When N on O's site in amorphous Ga2O3 (at an O site originally bonded to Ga at 1.86 Å, Ga at 1.86 Å, Ga at 1.91 Å, Fermi level at the conduction band minimum, against ½N2 and ½O2) is calculated with HSE06 (remark: a learned potential made the glass; not checked against measurements, and a related check on crystals missed; a single hole may be bound too weakly; one site in one model), the formation energy of the defect in the 0 charge state is 4.97 eV.
When AlH[MeC(NMe)2] on the Ir(111) surface (Me-amd: N,N'-dimethylacetamidinate) is calculated with rev-vdW-DF2 (remark: this method missed its lab check; a bond is so stretched that an adsorbate may be little more than its pieces), the formation energy ΔEf with respect to solid aluminum and gaseous CH4, NH3 and H2 is 0.43 eV.
When an interstitial H2 in amorphous InGaZnO_x (In:Ga:Zn = 1:1:4) (mean over sites beside voids, Fermi level at the conduction band minimum, against H2 gas) is calculated with HSE06 (relaxed in HSE06) (remark: a learned potential made the glass; not checked against measurements), the E_form (molecular H2, charge 0) is 0.23 eV.
When atomic oxygen adsorbed on copper (111) is calculated with RPBE//rev-vdW-DF2 (remark: the same calculation in rev-vdW-DF2 missed its lab check), the formation energy relative to H2O(g) and H2(g) is 1.10 eV.
We ran RPBE//rev-vdW-DF2 on SiHI2 on tetragonal WSi2(112) with Si termination (remark: the same calculation in rev-vdW-DF2 missed its lab check; some starts fell apart, so it may be short-lived) and found that its formation energy taking HI(g), SiH4(g) and H2(g) as reference states is -1.79 eV.
We ran HSE06 (relaxed in HSE06) on substitutional F at the O site in a-InGaZnO with In:Ga:Zn = 1:3:2 (at an O site originally bonded to Ga at 1.89 Å, Zn at 1.99 Å, Zn at 1.99 Å, Zn at 2.00 Å, Fermi level at the conduction band minimum, against ½F2 and ½O2) (remark: a learned potential made the glass; not checked against measurements; one site in one model) and found that its formation energy of the defect in the +1 charge state is -0.48 eV.
We ran HSE06 on interstitial O in amorphous In-Ga-Zn oxide (In:Ga:Zn = 10:1:1) (at a site where it rests at charge 0 as a peroxide ion, with O bonded to Ga at 1.86 Å, In at 2.40 Å, and O bonded to Zn at 2.19 Å, In at 2.20 Å, In at 2.22 Å, Fermi level at the conduction band minimum, against ½O2) (remark: a learned potential made the glass; not checked against measurements, and a related check on crystals missed; one site in one model) and found that its formation energy of the defect in the 0 charge state is 1.01 eV and its formation energy of the defect in the -2 charge state is -0.82 eV.
When SiH2F adsorbed on Si-terminated tetragonal MoSi2(112) is calculated with rev-vdW-DF2 (remark: this method missed its lab check), the formation energy taking HF(g), SiH4(g) and H2(g) as reference states is -1.89 eV.
We ran r2SCAN on V_W in a-W2C (mean over sites) (remark: not checked against measurements; a learned potential made the glass; sites were chosen for an easy hop of the host's atom) and found that its ΔEf relative to bulk tungsten is 1.10 eV.
When O_i in a-InGaZnO4 (quench rate 3 K/ps) (at a site where it rests at charge 0 as a peroxide ion, with O bonded to Ga at 1.98 Å, In at 2.13 Å, and O bonded to Zn at 2.01 Å, In at 2.23 Å, Fermi level at the conduction band minimum, against ½O2) is calculated with HISS (remark: a learned potential made the glass; not checked against measurements, and a related check on crystals missed; a single hole may be bound too weakly; one site in one model), the formation energy of the defect in the -1 charge state is 0.00 eV.
We ran DD-PBE0 on substitutional N at the O site in a-InGaZnO with In:Ga:Zn = 2:1:3 (at an O site originally bonded to Ga at 1.89 Å, In at 2.09 Å, In at 2.19 Å, Fermi level at the conduction band minimum, against ½N2 and ½O2) (remark: a learned potential made the glass; not checked against measurements, and a related check on crystals missed; one site in one model; may include the glass's own relaxation) and found that its formation energy of the defect in the +1 charge state is 5.13 eV and its formation energy of the defect in the -1 charge state is 3.85 eV.
When Al(CH3) adsorbed on the Ru (0001) facet is calculated with optB88-vdW//rev-vdW-DF2 (remark: the same calculation in rev-vdW-DF2 missed its lab check), the E_f [reference phases: Al(s), CH4(g), H2(g)] is -1.13 eV.